88.3SiO2-11.7P2O5 glass (mol%) by r2SCAN+rVV10 (remark: a learned potential made the glass) => Cahill-Pohl minimum thermal conductivity at 300 K 1.0 W/(m K), Cahill-Pohl minimum thermal conductivity at high temperature 1.2 W/(m K), longitudinal speed of sound 5.69 km/s, transverse speed of sound 3.43 km/s
66.7ZnO-11.1Ga2O3-22.2WO3 glass (mol%) by r2SCAN+rVV10 (remark: a learned potential made the glass) => Cahill-Pohl minimum thermal conductivity at 300 K 0.84 W/(m K), Cahill-Pohl minimum thermal conductivity at high temperature 0.91 W/(m K), longitudinal speed of sound 4.39 km/s, transverse speed of sound 2.23 km/s
amorphous Al79Zr21 oxynitride with 25% N by r2SCAN+rVV10 (remark: a learned potential made the glass) => Cahill-Pohl minimum thermal conductivity at 300 K 1.4 W/(m K), Cahill-Pohl minimum thermal conductivity at high temperature 1.8 W/(m K), longitudinal speed of sound 7.78 km/s, transverse speed of sound 4.24 km/s
amorphous Ti38Zr28Y21Lu13 oxide by r2SCAN+rVV10 (remark: a learned potential made the glass) => Cahill-Pohl minimum thermal conductivity at 300 K 1.1 W/(m K), Cahill-Pohl minimum thermal conductivity at high temperature 1.2 W/(m K), longitudinal speed of sound 5.85 km/s, transverse speed of sound 2.98 km/s
28.1Ga2O3·56.1ZnO·15.8In2O3 glass by r2SCAN+rVV10 (remark: a learned potential made the glass) => Cahill-Pohl minimum thermal conductivity at 300 K 0.93 W/(m K), Cahill-Pohl minimum thermal conductivity at high temperature 1.0 W/(m K), longitudinal speed of sound 5.01 km/s, transverse speed of sound 2.52 km/s
amorphous Sb43Ge26Te31 by r2SCAN+rVV10 (remark: a learned potential made the glass; its conductivities tend to be high) => Cahill-Pohl minimum thermal conductivity at 300 K 0.30 W/(m K), Cahill-Pohl minimum thermal conductivity at high temperature 0.30 W/(m K), longitudinal speed of sound 2.58 km/s, transverse speed of sound 1.42 km/s
Ge34Se66 glass by r2SCAN+rVV10 (remark: a learned potential made the glass; its conductivities tend to be high) => Cahill-Pohl minimum thermal conductivity at 300 K 0.27 W/(m K), Cahill-Pohl minimum thermal conductivity at high temperature 0.27 W/(m K), longitudinal speed of sound 2.26 km/s, transverse speed of sound 1.22 km/s
50.4Ta2O5-36.1GeO2-13.5BaO glass (mol%) by r2SCAN+rVV10 (remark: a learned potential made the glass) => Cahill-Pohl minimum thermal conductivity at 300 K 0.73 W/(m K), Cahill-Pohl minimum thermal conductivity at high temperature 0.78 W/(m K), longitudinal speed of sound 3.94 km/s, transverse speed of sound 2.18 km/s
61.3In2O3·38.7ZnO glass by r2SCAN+rVV10 (remark: a learned potential made the glass) => Cahill-Pohl minimum thermal conductivity at 300 K 0.89 W/(m K), Cahill-Pohl minimum thermal conductivity at high temperature 0.99 W/(m K), longitudinal speed of sound 4.97 km/s, transverse speed of sound 2.48 km/s
73.4HfO2-14.6Sc2O3-12Al2O3 glass (mol%) by r2SCAN+rVV10 (remark: a learned potential made the glass) => Cahill-Pohl minimum thermal conductivity at 300 K 1.0 W/(m K), Cahill-Pohl minimum thermal conductivity at high temperature 1.1 W/(m K), longitudinal speed of sound 5.27 km/s, transverse speed of sound 2.79 km/s
81.9ZrO2-6.4Al2O3-11.7TiO2 glass (mol%) by r2SCAN+rVV10 (remark: a learned potential made the glass) => Cahill-Pohl minimum thermal conductivity at 300 K 1.1 W/(m K), Cahill-Pohl minimum thermal conductivity at high temperature 1.3 W/(m K), longitudinal speed of sound 6.24 km/s, transverse speed of sound 3.22 km/s
amorphous Hf70Ba30 oxide by r2SCAN+rVV10 (remark: a learned potential made the glass) => Cahill-Pohl minimum thermal conductivity at 300 K 0.70 W/(m K), Cahill-Pohl minimum thermal conductivity at high temperature 0.75 W/(m K), longitudinal speed of sound 4.08 km/s, transverse speed of sound 2.10 km/s
amorphous Si10Al7Te83 oxide by r2SCAN+rVV10 (remark: a learned potential made the glass) => Cahill-Pohl minimum thermal conductivity at 300 K 0.63 W/(m K), Cahill-Pohl minimum thermal conductivity at high temperature 0.66 W/(m K), longitudinal speed of sound 3.42 km/s, transverse speed of sound 1.94 km/s
Ge39As29Te32 glass by r2SCAN+rVV10 (remark: a learned potential made the glass; its conductivities tend to be high) => Cahill-Pohl minimum thermal conductivity at 300 K 0.35 W/(m K), Cahill-Pohl minimum thermal conductivity at high temperature 0.36 W/(m K), longitudinal speed of sound 2.86 km/s, transverse speed of sound 1.61 km/s
Ge40Sb23Te37 glass by r2SCAN+rVV10 (remark: a learned potential made the glass; its conductivities tend to be high) => Cahill-Pohl minimum thermal conductivity at 300 K 0.32 W/(m K), Cahill-Pohl minimum thermal conductivity at high temperature 0.32 W/(m K), longitudinal speed of sound 2.67 km/s, transverse speed of sound 1.49 km/s
amorphous Al71Si16Ba8Sr5 oxide by r2SCAN+rVV10 (remark: a learned potential made the glass) => Cahill-Pohl minimum thermal conductivity at 300 K 1.1 W/(m K), Cahill-Pohl minimum thermal conductivity at high temperature 1.4 W/(m K), longitudinal speed of sound 6.33 km/s, transverse speed of sound 3.53 km/s
amorphous Bi56Ta44 oxide by r2SCAN+rVV10 (remark: a learned potential made the glass) => Cahill-Pohl minimum thermal conductivity at 300 K 0.59 W/(m K), Cahill-Pohl minimum thermal conductivity at high temperature 0.62 W/(m K), longitudinal speed of sound 3.32 km/s, transverse speed of sound 1.80 km/s
Hf0.64Lu0.36O0.728N0.728 glass by r2SCAN+rVV10 (remark: a learned potential made the glass) => Cahill-Pohl minimum thermal conductivity at 300 K 0.83 W/(m K), Cahill-Pohl minimum thermal conductivity at high temperature 0.90 W/(m K), longitudinal speed of sound 4.48 km/s, transverse speed of sound 2.38 km/s
56.5Al2O3-38.7MgO-4.8La2O3 glass (mol%) by r2SCAN+rVV10 (remark: a learned potential made the glass) => Cahill-Pohl minimum thermal conductivity at 300 K 1.3 W/(m K), Cahill-Pohl minimum thermal conductivity at high temperature 1.7 W/(m K), longitudinal speed of sound 7.44 km/s, transverse speed of sound 4.08 km/s
a-Hf0.66Si0.21Al0.13O1.66N0.18 by r2SCAN+rVV10 (remark: a learned potential made the glass) => Cahill-Pohl minimum thermal conductivity at 300 K 0.97 W/(m K), Cahill-Pohl minimum thermal conductivity at high temperature 1.1 W/(m K), longitudinal speed of sound 5.03 km/s, transverse speed of sound 2.66 km/s
94.7SiO2-5.3Li2O glass (mol%) by r2SCAN+rVV10 (remark: a learned potential made the glass) => Cahill-Pohl minimum thermal conductivity at 300 K 1.0 W/(m K), Cahill-Pohl minimum thermal conductivity at high temperature 1.2 W/(m K), longitudinal speed of sound 5.64 km/s, transverse speed of sound 3.50 km/s
a-SiO0.71N0.86 by r2SCAN+rVV10 (remark: a learned potential made the glass) => Cahill-Pohl minimum thermal conductivity at 300 K 1.5 W/(m K), Cahill-Pohl minimum thermal conductivity at high temperature 2.0 W/(m K), longitudinal speed of sound 8.69 km/s, transverse speed of sound 5.01 km/s
93SiO2-7K2O glass (mol%) by r2SCAN+rVV10 (remark: a learned potential made the glass) => Cahill-Pohl minimum thermal conductivity at 300 K 0.91 W/(m K), Cahill-Pohl minimum thermal conductivity at high temperature 1.0 W/(m K), longitudinal speed of sound 5.24 km/s, transverse speed of sound 3.13 km/s
73.4ZrO2-19Ta2O5-7.6Nb2O5 glass (mol%) by r2SCAN+rVV10 (remark: a learned potential made the glass) => Cahill-Pohl minimum thermal conductivity at 300 K 0.95 W/(m K), Cahill-Pohl minimum thermal conductivity at high temperature 1.1 W/(m K), longitudinal speed of sound 5.10 km/s, transverse speed of sound 2.67 km/s